Computed values

rhombohedral In4BNP4 (R3m), -3.6% [0001] uniaxial strain
functional: N12
strain energy per atom: 13.85 meV/atom
uniaxial stress (+ tensile, − compressive): -5.941 GPa

tetragonal Y2OsPt3Si4 (P-4m2)
functional: r²SCAN
cell volume per atom: 16.9 Å^3/atom

trigonal Ti4S2Se5Te (P3m1), same cell size and shape as Zr4S2Se5Te
functional: r²SCAN+D3(BJ)
computed bandgap energy: 0.00 eV

orthorhombic Ge2SeTe (Pmn21)
functional: LDA
hole effective mass (harmonic mean over directions): 0.244 m_0

cubic TiMnFeGa (P-43m)
functional: MACE-MPA-0 (machine-learned potential)
cell volume per atom: 13.0 Å^3/atom

monoclinic HfZrTiVS8 (P2/m), same cell size and shape as HfZrTiSnS8
functional: r²SCAN+rVV10
reflectance at 589 nm: 35.81 %
refractive index n (λ = 589 nm): 3.583
optical constant k at λ = 589 nm: 1.151
refractive index n (λ = 193 nm): 1.824
optical constant k at λ = 193 nm: 1.550

tetragonal PtCu2Al (P4/mmm)
functional: r²SCAN
DOS within ~0.2 eV of EF: 0.378 states/eV per atom
avg. Fermi velocity vF: 6.835 10⁵ m/s
modulus of rigidity (Hill average): 63.18 GPa
Hill-averaged Young's modulus: 169.9 GPa
C11: 236.4 GPa
C12: 183.1 GPa

RuWO5 (Amm2), +0.75% biaxial strain in the (100) plane
functional: r²SCAN
computed bandgap energy: 0.00 eV